First-principles data

Compound & Symmetry & Case & Method & Remark & Substitution energy E_sub [eV] \\
\hline
monoclinic InSc2N3 & P2/m & mercury substitutional on indium, 1 in 4 & optB88-vdW & doubtful: it includes the strain energy of another functional's geometry & 3.11 \\
Au2Ag & Fddd & In substituting for Ag, 1 in 8 & r²SCAN & - & -0.46 \\
trigonal ordered W0.25Mo0.75S1.5Te0.5 & P3m1 & rhenium substitutional on molybdenum (site 1 of 3), 1 in 9 & HSE06 & doubtful: it includes the strain energy of another functional's geometry & 1.72 \\
rhombohedral Mn2La3Sb3O14 & R-3m & iron substitutional on manganese (8-fold site), 1 in 4 & r²SCAN & doubtful: the run may have ended in a false, metastable or unconverged electronic or spin state & 2.07 \\
BaSrAg2Sb2 & P-3m1 & Sn substituting for Sb, 1 in 8 & HSE06 & doubtful: it includes the strain energy of another functional's geometry & 1.29 \\
orthorhombic Cu2GeSe3 & Imm2 & gold substitutional on germanium, 1 in 5 & GAM & doubtful: it includes the strain energy of another functional's geometry & 1.19 \\
trigonal InSiTe3 & P-31m & tin substitutional on indium, 1 in 6 & rev-vdW-DF2 & - & 0.27 \\
double perovskite TaAlSr2O6 & - & rhodium substitutional on tantalum, 1 in 4 & WC & doubtful: it includes the strain energy of another functional's geometry & 9.33 \\
chalcostibite CuSbS2 & - & gold substitutional on antimony, 1 in 8 & r2SCAN+D3(BJ)+SOC & doubtful: it includes the strain energy of another functional's geometry & 1.31 \\
orthorhombic TiB & Pnma & fluorine substitutional on boron, 1 in 16 & HSE06 & - & 0.07 \\
ScGeTe3 & - & selenium substitutional on tellurium (next to 3 Ge and 3 Sc) in a sheet, 1 in 12 & N12 & doubtful: it includes the strain energy of another functional's geometry & -0.58 \\
monoclinic ordered CdSe0.75Te0.25 & Pc & sulfur substitutional on selenium (site 1 of 3), 1 in 12 & HSE06 & doubtful: it includes the strain energy of another functional's geometry & 0.03 \\
monoclinic BiAs3Se6 & P2_1/m & antimony substitutional on selenium (site 2 of 6), 1 in 24 & PET-OMat-S+D3(BJ) (machine-learned potential) & - & 0.96 \\
monoclinic Al2In4NP5 & Pm & tin substitutional on phosphorus (site 4 of 5), 1 in 10 & PET-OMat-S (machine-learned potential) & - & 2.04 \\
orthorhombic Ni5CoGe2 & Pbam & zinc substitutional on germanium, 1 in 8 & HSE06 & doubtful: it includes the strain energy of another functional's geometry & 0.31 \\
Zn2PN3 & Cmc21 & Sn substituting for P, 1 in 6 & HSE06 & doubtful: a missing or small moment may come from starting with too little spin, or none & 5.79 \\
C11b Cr2Al & I4/mmm & Na substituting for Cr, 1 in 18 & r²SCAN & - & 3.70 \\
CuInTe2 & I-42d & Lu substituting for In, 1 in 8 & BEEF-vdW & doubtful: it includes the strain energy of another functional's geometry & -1.52 \\
rhombohedral CsHSe & R3m & tellurium substitutional on selenium, 1 in 16 & mBEEF & doubtful: it includes the strain energy of another functional's geometry & 0.48 \\
half-Heusler SnCoTa & - & lead substitutional on tin, 1 in 8 & SevenNet-0 (machine-learned potential) & - & 1.24 \\
Zr2Ni2P3 & P-1 & Pd substituting for Ni (site 1 of 2), 1 in 8 & HSE06 & doubtful: it includes the strain energy of another functional's geometry & 0.31 \\
Bi2O2Te & I4/mmm & As substituting for Te, 1 in 5 & PBEsol & - & 1.52 \\
trigonal Cd3Mg3S4Te2 & P3m1 & selenium substitutional on tellurium (next to 1 Cd and 3 Mg), 1 in 8 & PBEsol & - & -0.89 \\
AlB2-type VB2 & P6/mmm & Br substituting for B, 1 in 16 & LDA & doubtful: it includes the strain energy of another functional's geometry & 9.89 \\
Ca5As3 & P63/mcm & Na substituting for Ca (14-fold site), 1 in 20 & vdW-DF-cx & doubtful: it includes the strain energy of another functional's geometry & 0.83 \\
monoclinic LaBaSi2 & P2_1/m & hafnium substitutional on barium, 1 in 8 & r²SCAN & - & 1.64 \\
monoclinic Al8Ni3 & C2/m & gold substitutional on nickel (next to 12 Al), 1 in 9 & PET-OMat-S (machine-learned potential) & - & 0.74 \\
CoCu7 & P2/m & Au substituting for Cu (site 4 of 5), 1 in 28 & r²SCAN & - & 0.02 \\
orthorhombic SnHgAg2Se4 & Pmn2_1 & silicon substitutional on tin, 1 in 4 & WC & doubtful: it includes the strain energy of another functional's geometry & -0.16 \\
monoclinic Sn2AlHf5 & C2/c & scandium substitutional on hafnium (15-fold site), 1 in 20 & HSE06 & - & -0.13 \\
CdI2-type HfTe2 & - & palladium substitutional on hafnium, 1 in 9 & optPBE-vdW & - & 2.31 \\
cubic BiFr3 & Fm-3m & tellurium substitutional on bismuth, 1 in 8 & r²SCAN & - & -1.14 \\